Task: estimate the HSE06 result for a (11-20)-oriented surface of H₂SSeY₂ [P-3m1] (9.4 Å thick film).
Answer: height difference between the highest and lowest nuclei in the film 7.985 Å and minimum interatomic distance 2.024 Å

Task: estimate the HSE12 result for the (11-20) surface of BaVRuO6 [P312] (10.2 Å film) (remark: not the ground state).
Answer: computed band gap E_g 2.64 eV